* BaGa2GeSe6 (space group P1, no. 1): r²SCAN+rVV10 formation energy -1.0 eV/atom
* CdInSbS (space group R3m): r²SCAN+rVV10 formation energy -0.4 eV/atom
* laurionite-type Ba(OH)I: r²SCAN+rVV10 formation energy -2.1 eV/atom
* GeAs4S8 (space group F-43m): r²SCAN+rVV10 formation energy -0.1 eV/atom
* Sr4P2Se (space group Fd-3m, no. 227): r²SCAN+rVV10 formation energy -1.5 eV/atom
* SrS2O7 (space group P-1, no. 2): r²SCAN formation energy -1.9 eV/atom
* AgCSO3F3 (space group R-3, no. 148): r²SCAN+rVV10 formation energy -1.4 eV/atom
* Ca3Zr2O7 (space group Cmcm, no. 63): r²SCAN formation energy -3.5 eV/atom